Crystal & Symmetry & Case & Theory & Remark & Result \\
\hline
Y3LuCu4C4 & I-42m, #121 & - & PET-OMat-S (machine-learned potential) & - & volume 15.7 Å³/atom \\
MgZr6Sn & P-6m2, #187 & - & HSE06 & - & density of states within about 0.4 eV of the Fermi level 0.607 states/eV per atom \\
Zn3BN3 & P4/mmm, #123 & - & r²SCAN & - & reflectance at 589 nm 17.52 %; refractive index at 589 nm 2.430; extinction coefficient at 589 nm 0.135; refractive index at 193 nm 2.618; extinction coefficient at 193 nm 1.486 \\
Y2VPO8 & I-4m2, #119 & Ge_P, on 1 of 4 sublattice sites & r2SCAN+D3(BJ) & - & substitution energy 5.59 eV \\
MgSc2Ru4Al & P4/mmm & Sn substituting for Al, 1 in 4 & PBEsol & - & density of states within about 0.4 eV of the Fermi level 0.994 states/eV per atom \\
CaLa4Se5 & I4/m, #87 & C_i⁰, supercell size: 30 atoms & r²SCAN & - & largest shift of a host atom 0.299 Å \\
NaAuPbTe2 & P-1, #2 & Ag_Pb, on 1 of 6 sublattice sites & TM & doubtful: it includes the strain energy of another functional's geometry & substitution energy 1.55 eV \\
In3Ga2Sb5(100) & I-4m2, #119 & thickness t = 4.5 Å & PBEsol & - & surface energy 0.41 J/m2 \\